When aqueous-phase scission of the silicon–germanium bond in SiH₂(OH)-GeH₃ (a molecular model for SiGe) by the F⁻ ion (3 additional explicit water molecules, 1 M etchant, associative mechanism) is calculated with DLPNO-CCSD(T)/CBS//B3LYP-D4 plus ωB97M-V/SMD solvation (remark: this method missed its lab check; no saddle was found, so a constrained structure stands in for it), the Gibbs free energy of the first transition state (Si-F bond formation) relative to the separated reactants at 25 °C is 35.4 kJ mol⁻¹.

We ran ωB97M-V/SMD//B3LYP-D4 on the oxidation of the Ga–As bond in the GaAs cluster model Ga(OH)₂(H₂O)-AsH₂ by H₂O₂ in aqueous solution (1 extra explicit H2O, 1 M etchant, multistep oxidation) (remark: this method missed its lab check; includes the metal's uptake of water; the metal may hold too few waters) and found that its Gibbs energy of the first transition state relative to the separated reactants (Ga-O forms and Ga-O breaks, 25 °C) is 39.8 kJ/mol, its Gibbs free energy of the first intermediate (bond intact, new non-water ligand on the metal) relative to the separated reactants at 25 °C is 27.0 kJ mol⁻¹, its G_rel of the 2nd TS (3 H transfers, T = 25 °C, zero at isolated reactants) is 87.9 kJ mol⁻¹ and its free energy of intermediate 2, with the bond unbroken and a new non-aqua ligand on the metal centre, relative to the isolated reactants at 25 °C is 38.5 kJ mol⁻¹.

When HF-induced splitting of Sn(OH)F₂-OSn(OH)₃ (SnO₂ model cluster) at its Sn–O bond with H₃O⁺ as co-reactant under aqueous conditions (3 extra explicit H2O, [preassociated etchant] = 1 M, via initial coordination of the entering group to the metal) is calculated with PBE0-D3(BJ)/SMD//B3LYP-D4 (remark: this method missed its lab check; the vibrations don't confirm a saddle; includes the metal's uptake of water; the metal may hold too few waters; forms with a further bridge, which can be much lower, were left out), the ΔG‡(TS1) vs. separated reactants (Sn–F formation + H transfer, 25 °C) is -89.8 kJ mol⁻¹.

When the aqueous oxidation of the Ge-Ge bond of Ge(OGeH3)3-GeH3 (a cluster model of germanium under its native oxide) by peracetic acid (1 M etchant, +3 explicit H2O, multi-step oxidation) is calculated with ωB97M-V/C-PCM//B3LYP-D4 (remark: this method missed its lab check; a structure keeps a stray imaginary mode; the vibrations don't confirm a saddle), the ΔG(separated reactants → TS1) for Ge-O formation with 2 H transfers at 25 °C is 89.5 kJ mol⁻¹.

When the Si-N cleavage reaction in silicon nitride wet etching by aqueous HF₂⁻ (model cluster SiF₃-N(SiH₃)₂) (associative path, 1 extra explicit water, 1 M etchant) is calculated with PBE0-D3(BJ)/SMD//B3LYP-D4 (remark: this method missed its lab check; no saddle was found, so a constrained structure stands in for it; in ωB97M-V/SMD it lies below a neighboring minimum, so is no barrier from that side; with so few waters the separated reactants lie too high, so the etchant seems too reactive), the Gibbs free energy of the first transition state (Si-F bond formation) relative to the separated reactants at 25 °C is 35.7 kJ mol⁻¹.

When the water-phase oxidation of Si-Si in the silicon model cluster SiHF₂-SiH₃ by H₂O₂ with the F⁻ anion (3 additional explicit water molecules, 1 M preassociated etchant, stepwise oxidation) is calculated with ωB97M-V/C-PCM//B3LYP-D4 (remark: this method missed its lab check; no saddle was found, so a constrained structure stands in for it), the Gibbs free energy of the first transition state (Si-O bond formation) relative to the separated reactants at 25 °C is 16.7 kJ mol⁻¹.

When Si–O bond cleavage in SiH(OSiH₃)₂–OSiH₃ (HSQ cluster model) by HF₂⁻ in aqueous solution (3 additional explicit water molecules, 1 M etchant, associative mechanism) is calculated with r2SCAN-D4/SMD//B3LYP-D4 (remark: this method missed its lab check; no saddle was found, so a constrained structure stands in for it), the Gibbs free energy of the first transition state (Si-F bond formation) relative to the separated reactants at 25 °C is 41.3 kJ mol⁻¹.

We ran LC-ωPBE-D3(BJ)/SMD//B3LYP-D4 on the aqueous Ga(OH)₂(H₂O)-NHGa(OH)₂(H₂O) + H₂PO₄⁻ reaction (Ga–N cleavage, GaN cluster model) (microsolvated by 3 extra waters, 1 mol/L etchant, metal binds the entering ligand first) (remark: this method missed its lab check; includes the metal's uptake of water; the metal may hold too few waters; forms with a further bridge, which can be much lower, were left out) and found that its Gibbs free energy of the first transition state (Ga-O bond formation) relative to the separated reactants at 25 °C is -2.2 kJ mol⁻¹.

When B–O bond breaking by H₂PO₄⁻(aq) in the BF₂-OSi(OH)₃ cluster model of borosilicate glass (3 additional explicit water molecules, 1 M etchant, associative mechanism) is calculated with ωB97M-V/SMD//B3LYP-D4 (remark: this method missed its lab check; no saddle was found, so a constrained structure stands in for it), the Gibbs free energy of the first transition state (B-O bond formation) relative to the separated reactants at 25 °C is 9.6 kJ mol⁻¹ and the free energy of the second transition state (B–O bond breaking and 2 hydrogen transfers) with respect to the isolated reactants at 25 °C is 10.7 kJ mol⁻¹.

When the attack of H₃PO₄(aq) that breaks the Si–N bond of SiF₃-NHSiH₃ (a cluster representing silicon nitride) (2 additional explicit water molecules, 1 M etchant, associative mechanism) is calculated with LC-ωPBE-D3(BJ)/SMD//B3LYP-D4 (remark: this method missed its lab check; in ωB97M-V/SMD it lies below a neighboring minimum, so is no barrier from that side), the Gibbs free energy of the first transition state (Si-O bond formation) relative to the separated reactants at 25 °C is 30.5 kJ mol⁻¹.

We ran ωB97M-V/C-PCM//B3LYP-D4 on the aqueous oxidation of the Si-H bond of SiF3-H by ClO⁻ (3 further explicit waters, etchant at 1 mol/L, multistep oxidation) (remark: this method missed its lab check; no saddle was found, so a constrained structure stands in for it) and found that its Gibbs free energy of the first transition state (Si-O bond formation) relative to the separated reactants at 25 °C is 32.3 kJ mol⁻¹.

We ran r2SCAN-D4/SMD//B3LYP-D4 on the aqueous cleavage of the Si-O bond of SiF3-OAl(OH)3⁻ (a cluster model of a silicate of Al) by OH⁻ (3 further explicit waters, etchant at 1 mol/L, associative path) (remark: this method missed its lab check; in ωB97M-V/SMD it lies below a neighboring minimum, so is no barrier from that side; continuum solvation is poor at so high a charge; includes the metal's uptake of water; the metal may hold too few waters; forms with a further bridge, which can be much lower, were left out) and found that its Gibbs free energy of the first transition state (Si-O bond formation) relative to the separated reactants at 25 °C is 31.5 kJ mol⁻¹, its G_rel of the 2nd TS (2 H transfers, T = 25 °C, zero at isolated reactants) is 20.0 kJ mol⁻¹ and its Gibbs free energy of TS5 (H transfer) relative to the separated reactants at 25 °C is 2.6 kJ mol⁻¹.